[r²SCAN shifted to the HSE06 gap] CaCeN2 (I4_1/amd): calculated excess of the optical onset over the energy gap = 0.24 eV, energy at which direct absorption first reaches 10 per micrometre = 2.50 eV, absorption coefficient at 589 nm from direct transitions = 0.00 per μm, ideal solar cell efficiency η (thickness L = 0.5 μm, direct absorption) = 14.9 %
[HSE] RbBF4 (Cmcm): calculated minimum vertical gap between the valence and conduction bands = 9.79 eV, calculated E_gap with SO coupling = 9.76 eV